Computed values

compound, symmetry, case, theory, calculated smallest direct gap [eV]
Ge4SeTe3, Pm, +1.6% uniaxial strain along [100], evGW0@r2SCAN, 0.422